First-principles data

[rev-vdW-DF2] one arsenic atom incorporated on the silicon sublattice of ScSi at 0.4 Å below the scandium-terminated (010) face, axes c < a < b (remark: this method missed its lab check on pure metals): substitution energy E_sub with AsH₃ gas minus 3/2 H₂ as the As reservoir and solid Si as the Si reservoir = -1.28 eV, energy of segregation from the corresponding site 5.4 Å deep to this site (negative if favorable) = -0.14 eV
[r2SCAN on r2SCAN+rVV10 geometries] free-standing (101)-oriented film of polar orthorhombic HfO₂ (Pmn21, 6 cation layers thick), indexed on a 3.4 × 5.1 × 3.8 Å cell, bare, faces named by its polarization as cut (remark: not checked against measurements; the film left that phase as it relaxed, and what it became depends on the search): surface excess energy per unit area relative to the parent crystal, averaged over both sides = 1.304 J m⁻², energy with respect to the bulk monoclinic (P21/c) phase = 479.6 meV per cation, ΔE_vac (P+ surface minus P− surface) = 0.00 eV
[harmonic transition-state theory on rev-vdW-DF2] NHNH* → 2 NH* on Ru(10-11) (remark: this method missed its lab check on barriers): base-10 logarithm of the forward reaction rate constant in s⁻¹ at 200 °C = 7.9, base-10 logarithm of the forward reaction rate constant in s⁻¹ at 300 °C = 8.9, base-10 logarithm of the forward reaction rate constant in s⁻¹ at 400 °C = 9.6, log10 k_b (s⁻¹ per site, unit coverages) at 300 °C = -7.7, common logarithm of the reaction probability per molecule striking the surface from the gas at 300 °C = 0.0
[DFT-r2SCAN] HfZrO₄ (space group Pc), Hᵢ center, polar orthorhombic phase, Hf and Zr in alternate (001) planes, charge -1 (remark: such values missed their lab check, which had only other elements): initial-state Zr 3d core-level binding energy shift relative to the pristine crystal for an atom 1.9 Å from the defect center = -0.36 eV, initial-state Zr 3d core-level binding energy shift relative to the pristine crystal for an atom 3.1 Å from the defect center = -0.10 eV, initial-state Zr 3d core-level binding energy shift relative to the pristine crystal for an atom 4.1 Å from the defect center = -0.36 eV